Simulation summary

An O atom (bonded to 4 In at 2.11 to 2.31 Å) in amorphous mixed oxide of indium, gallium and zinc in the atomic proportions 4:1:1 (defect-free, quenched sample 2) was studied in r2SCAN (remark: such values missed their lab check; a learned potential made the glass), where its ¹⁷O C_Q equals -2.31 MHz and its EFG tensor asymmetry equals 0.75.
Within LAK on r2SCAN geometries, an O atom (bonded to 1 In, 1 Ga and 2 Zn; 3.76 Å from the defect) at interstitial H (charge +1; as a hydroxyl; nearest metals Zn at 2.3 Å, In at 2.6 Å, Ga at 2.6 Å, Zn at 2.7 Å and In at 3.0 Å) in InGaZnO₄ (amorphous, quench rate = 270 K/ps) (remark: such values missed their lab check; a learned potential made the glass) is found to have a ¹⁷O C_Q of 2.45 MHz.